Calculated properties

Task: estimate the r2SCAN result for monoclinic Si2SO3 (space group Cc) (ordered P1 structure with 54% unlike-atom pairs).
Answer: energy relative to the C2 order with 54% unlike pairs -8.630 meV/atom